DFT results

Q: What does vdW-DF2 give for acetylacetone (enol) adsorbed on Ir(111), with a quarter layer of O in fcc hollows (2×2) (coverage 0.98 per nm², intact) (remark: not checked against measurements; a bond of the surface opens)?
A: The adsorption energy (negative if bound) is -0.37 eV.

Task: estimate the DFT-LDA result for polar orthorhombic (Pca21) HfO2 with Si on 6.25% of the cation sites (clamped to the polar phase's (001) plane at 0% biaxial strain, in its own lowest orientation, one quasi-random Hf30Si2O64 cell) (remark: not checked against measurements).
Answer: total energy difference with respect to the Pca2_1 ferroelectric film 0.0 meV per formula unit